Simulation summary

* KRbGa2F6 (space group P1): PBEsol+D3(BJ) (remark: doubtful: it includes the strain energy of another functional's geometry) enthalpy of mixing ΔH_mix from the P-1 end members RbGaF3 and KGaF3 2.206 meV/atom